{"compound": "bare Ru(0001)", "system": "reaction [C7H5O]* + Ru(tmm)(CO)3 → [C7H5O]Ru(tmm)(CO)2* + CO (Ru(tmm)(CO)3 = tricarbonyl(trimethylenemethane)ruthenium) at a full inhibitor layer of benzaldehyde (bound by benzaldehyde → C7H5O* + ½ H2; 2.5 per nm²), less one molecule per cell,, 1.57 nm² cell, gas at 10 Pa", "method": "transition-state theory on optB88-vdW//r²SCAN+rVV10", "remark": "not checked against measurements; with estimated vibrations", "log10(k/s⁻¹) from the adsorbed state at 250 °C": -2.8}